{"formula": "Pd2Pt3Ag4", "sg": "Fmm2", "xc": "DFT-LDA", "remark": "doubtful: it includes the strain energy of another functional's geometry", "enthalpy of mixing ΔH_mix from the I4/mmm end members Pd₅Ag₄ and Pt₅Ag₄ [meV per atom]": 3.966}